1. amorphous InGaZnO4, O atom (bonded to 1 In and 2 Ga; 2.94 Å from the defect) at interstitial H (charge +1; as a hydroxyl; nearest metals Ga at 2.3 Å, In at 2.7 Å, In at 2.8 Å, Ga at 2.8 Å and In at 3.0 Å): HSE06 on r²SCAN geometries (remark: such values missed their lab check; a learned potential made the glass) ¹⁷O C_Q 6.00 MHz